DFT results

1. zinc-blende gallium(III) arsenide (F-43m), point defect Nb_Ga, neutral, 2 unpaired electrons, 1e20 defects/cm³: HSE06 (partly with r2SCAN force constants) + T-matrix and Boltzmann transport (remark: the same calculation in r2SCAN missed its lab check; leaves out scattering by the defect's spin or reorientation; from a small supercell, whose images affect the defect strongly) mean phonon-defect scattering rate from the force-constant change alone (0.5 THz) 0.028 ns⁻¹, mean phonon-defect scattering rate from the force-constant change alone (1 THz) 0.55 ns⁻¹, mean phonon-defect scattering rate from the force-constant change alone (1.5 THz) 4.3 ns⁻¹, mean phonon-defect scattering rate from the force-constant change alone (2 THz) 39 ns⁻¹, mean phonon-defect scattering rate from the force-constant change alone (3 THz) 26 ns⁻¹, mean phonon-defect scattering rate from the force-constant change alone (4 THz) 2.1 ns⁻¹
2. wurtzite aluminum nitride (P63mc), point defect C_Al, neutral, 1 unpaired electron, C relaxed off the site, 1e20 defects/cm³: HSE06 (partly with r2SCAN force constants) + T-matrix and Boltzmann transport (remark: the same calculation in r2SCAN missed its lab check; leaves out scattering by the defect's spin or reorientation) mean phonon-defect scattering rate from the force-constant change alone (2 THz) 0.29 ns⁻¹, mean phonon-defect scattering rate from the force-constant change alone (3 THz) 1.6 ns⁻¹, mean phonon-defect scattering rate from the force-constant change alone (4 THz) 7.3 ns⁻¹, mean phonon-defect scattering rate from the force-constant change alone (6 THz) 64 ns⁻¹, mean phonon-defect scattering rate from the force-constant change alone (8 THz) 98 ns⁻¹, mean phonon-defect scattering rate from the force-constant change alone (12 THz) 97 ns⁻¹
3. 3C-silicon carbide, point defect B_i, charge +3, no free-carrier scattering, 1e20 defects/cm³: r2SCAN + T-matrix and Boltzmann transport (remark: this method missed its lab check on dopants that give free carriers; the defect's scattering is probably a little low) mean phonon-defect scattering rate from the force-constant change alone (2 THz) 0.018 ns⁻¹, mean phonon-defect scattering rate from the force-constant change alone (3 THz) 0.11 ns⁻¹, mean phonon-defect scattering rate from the force-constant change alone (4 THz) 0.49 ns⁻¹, mean phonon-defect scattering rate from the force-constant change alone (6 THz) 5.0 ns⁻¹, mean phonon-defect scattering rate from the force-constant change alone (8 THz) 43 ns⁻¹, mean phonon-defect scattering rate from the force-constant change alone (12 THz) 130 ns⁻¹
4. cubic diamond (carbon), point defect O_C, charge -2, no free-carrier scattering, 1e20 defects/cm³: HSE06 (partly with r2SCAN force constants) + T-matrix and Boltzmann transport (remark: the same calculation in r2SCAN missed its lab check on dopants that give free carriers; from a small supercell, whose images affect the defect strongly) mean phonon-defect scattering rate from the force-constant change alone (4 THz) 0.49 ns⁻¹, mean phonon-defect scattering rate from the force-constant change alone (6 THz) 3.1 ns⁻¹, mean phonon-defect scattering rate from the force-constant change alone (8 THz) 19 ns⁻¹, mean phonon-defect scattering rate from the force-constant change alone (12 THz) 140 ns⁻¹, mean phonon-defect scattering rate from the force-constant change alone (16 THz) 160 ns⁻¹, mean phonon-defect scattering rate from the force-constant change alone (24 THz) 110 ns⁻¹
5. ZnInGaO4 (R3m, No. 160), B incorporated on the Zn sublattice, ordered approximant, net defect charge +1 e, 1×10²⁶ defects/m³, e-ph scattering omitted: r2SCAN + T-matrix and Boltzmann transport (remark: this method missed its lab check on dopants that give free carriers; the defect's scattering is probably a little low; the real, disordered material conducts heat much less well) mean phonon-defect scattering rate from the force-constant change alone (0.5 THz) 0.022 ns⁻¹, mean phonon-defect scattering rate from the force-constant change alone (1 THz) 0.43 ns⁻¹, mean phonon-defect scattering rate from the force-constant change alone (1.5 THz) 3.4 ns⁻¹, mean phonon-defect scattering rate from the force-constant change alone (2 THz) 34 ns⁻¹, mean phonon-defect scattering rate from the force-constant change alone (3 THz) 75 ns⁻¹, mean phonon-defect scattering rate from the force-constant change alone (4 THz) 94 ns⁻¹
6. α-aluminium oxide (R-3c), point defect As_Al, charge +2, no free-carrier scattering, 1e20 defects/cm³: HSE06 (partly with r2SCAN force constants) + T-matrix and Boltzmann transport (remark: the same calculation in r2SCAN missed its lab check on dopants that give free carriers; the defect's scattering is probably a little low) mean phonon-defect scattering rate from the force-constant change alone (2 THz) 0.12 ns⁻¹, mean phonon-defect scattering rate from the force-constant change alone (3 THz) 0.66 ns⁻¹, mean phonon-defect scattering rate from the force-constant change alone (4 THz) 2.4 ns⁻¹, mean phonon-defect scattering rate from the force-constant change alone (6 THz) 23 ns⁻¹, mean phonon-defect scattering rate from the force-constant change alone (8 THz) 69 ns⁻¹, mean phonon-defect scattering rate from the force-constant change alone (12 THz) 120 ns⁻¹
7. zincite (zinc(II) oxide), point defect Li_i, charge +1, no free-carrier scattering, 1e20 defects/cm³: HSE06 (partly with r2SCAN force constants) + T-matrix and Boltzmann transport (remark: the same calculation in r2SCAN missed its lab check on dopants that give free carriers; the defect's scattering is probably a little low) mean phonon-defect scattering rate from the force-constant change alone (1.5 THz) 0.99 ns⁻¹, mean phonon-defect scattering rate from the force-constant change alone (2 THz) 3.8 ns⁻¹, mean phonon-defect scattering rate from the force-constant change alone (3 THz) 44 ns⁻¹, mean phonon-defect scattering rate from the force-constant change alone (4 THz) 60 ns⁻¹
8. zinc-blende boron nitride, point defect H_N, charge +2, no free-carrier scattering, 1e20 defects/cm³: r2SCAN + T-matrix and Boltzmann transport (remark: this method missed its lab check on dopants that give free carriers; the defect's scattering is probably a little low) mean phonon-defect scattering rate from the force-constant change alone (3 THz) 0.68 ns⁻¹, mean phonon-defect scattering rate from the force-constant change alone (4 THz) 3.4 ns⁻¹, mean phonon-defect scattering rate from the force-constant change alone (6 THz) 430 ns⁻¹, mean phonon-defect scattering rate from the force-constant change alone (8 THz) 22 ns⁻¹, mean phonon-defect scattering rate from the force-constant change alone (12 THz) 75 ns⁻¹, mean phonon-defect scattering rate from the force-constant change alone (16 THz) 130 ns⁻¹